formula & space group & case & theory & remark & result & measured \\
\hline
CaTi2O4-type Fe3O4 & - & iridium replacing iron (Ir_{Fe}) (site 1 of 2), 1 in 18 & r2SCAN & not the ground state; doubtful: the cells may differ in a second way, such as a distortion that only some of them made, so their differences needn't come from the stated change & lattice parameter a 2.962 Å; b-axis lattice constant 9.751 Å; lattice constant c 9.724 Å; average of the 6 shortest interatomic distances from the doping site 2.056 Å; change in average atomic volume 2.077 % & - \\
AcTlSe2 & R-3m & (10-10) surface, 13.0 Å film & PBEsol & - & ionization potential 4.62 eV & - \\
Cr3C2 & Cmcm & In substituting for Cr (site 1 of 2), 1 in 18 & OFR2 & - & near-Fermi-level density of states (DOS, window half-width ≈ 0.4 eV) 0.757 states/eV per atom & - \\
MgLa2Y & P4mm & - & r2SCAN+SOC & - & near-Fermi-level density of states (DOS, window half-width ≈ 0.4 eV) 1.248 states/eV per atom & - \\
ordered Ga0.875Al0.125P0.25As0.75 & R3m & iron replacing gallium (Fe_{Ga}) (site 6 of 7), 1 in 21 & HSE06 & doubtful: the moment doesn't fit the electron count, so bands are partly filled on this k-mesh & computed largest energy gap near the Fermi level 0.688 eV; computed occupied-unoccupied gap 0.000 eV; total spin moment ms of the cell 4 Bohr magnetons; largest single-site spin moment (m_max) 3.586 Bohr magnetons & - \\
hafnon (HfSiO4) & - & carbon replacing silicon (C_{Si}), 1 in 6 & HSE06 & - & computed largest energy gap near the Fermi level 6.731 eV; computed occupied-unoccupied gap 6.731 eV & undoped HfSiO4 (amorphous): band gap = 6.0 eV \\
Ta2CrS5Se & Cm & sheet, 1 layer & HSE06+D3(BJ) & doubtful & WF 5.76 eV & - \\
La2PdPtGa4Al8 & I4/mmm & - & PBEsol+SOC & - & volume per atom 18.6 Å³ per atom & - \\
TaNb2Mn3 & P4/mmm & neutral niobium antisite on the tantalum site (Nb_{Ta}), 24-atom cell & PBEsol & - & near-Fermi-level density of states (DOS, window half-width ≈ 0.4 eV) 0.476 states/eV per atom & - \\
tetragonal GeP & - & neutral phosphorus antisite on the germanium site (P_{Ge}), 32-atom cell, P-rich & HSE06 & doubtful: it includes the strain energy of another functional's geometry & formation energy 0.54 eV & - \\
K2Pt & Fm-3m & - & HSE06 & - & computed largest energy gap near the Fermi level 2.168 eV; computed occupied-unoccupied gap 2.168 eV & - \\
CrB-type YGe & - & (110) surface, 15.8 Å film & r2SCAN+D3(BJ) & - & WF 2.31 eV & - \\